First-principles data

r2SCAN+rVV10 predicts that the reaction Al-O + HBr → Al-Br + H-O of one molecule with one Al-O bond in amorphous Al2O3 (at one 1.74 Å bond picked as typical, with the attacked Al bonded to 4 O, and the leaving O to 3 Al at angles of 114° and 116° to the bond, in the product) (remark: a learned potential made the glass; other bonds change too; the attacked bond doesn't fully break) has a d(Al–O) between the attacked and leaving atoms of 1.86 angstrom, a distance between the attacked Al and the Br of the molecule of 2.46 angstrom, a Br(molecule)–H(transferred) distance of 4.50 angstrom and a r(leaving O···transferred H) of 0.98 angstrom.
r2SCAN+rVV10 gives the reaction Al-O + H2O → Al-OH + H-O of one molecule with one Al-O bond in amorphous MgAl2O4 (at one 1.82 Å bond picked as typical, with the attacked Al bonded to 5 O, and the leaving O to 2 Al and 1 Mg at angles of 98° and 116° to the bond, in the product) (remark: a learned potential made the glass; other bonds change too; the molecule falls apart with no barrier) a d(Al–O) between the attacked and leaving atoms of 3.55 angstrom, a distance between the attacked Al and the O of the molecule of 1.96 angstrom, an O(molecule)–H(transferred) distance of 1.65 angstrom and a r(leaving O···transferred H) of 0.97 angstrom.
r2SCAN+rVV10 predicts that the reaction Al-O + H2O → Al-OH + H-O of one molecule with one Al-O bond in a-Al2SiO5 (molecule adsorbed but not yet reacted at one 1.81 Å bond chosen as representative, with 4 O around the target Al and 3 Al around the leaving O, at 110° and 115° to the bond) (remark: a learned potential made the glass; other bonds change too) has a d(Al–O) between the attacked and leaving atoms of 1.82 angstrom, a distance between the attacked Al and the O of the molecule of 4.48 angstrom, an O(molecule)–H(transferred) distance of 0.97 angstrom and a r(leaving O···transferred H) of 3.91 angstrom.
r2SCAN+rVV10 predicts that the reaction Al-O + H2O → Al-OH + H-O of one molecule with one Al-O bond in a-Al3O3N (at one 1.85 Å bond picked for a low transition state, with the attacked Al bonded to 4 O and 1 N, and the leaving O to 3 Al at angles of 132° and 139° to the bond, with the molecule beside it, before it reacts) (remark: a learned potential made the glass; other bonds change too) has a d(Al–O) between the attacked and leaving atoms of 1.91 angstrom, a distance between the attacked Al and the O of the molecule of 2.68 angstrom, an O(molecule)–H(transferred) distance of 0.99 angstrom and a r(leaving O···transferred H) of 2.23 angstrom.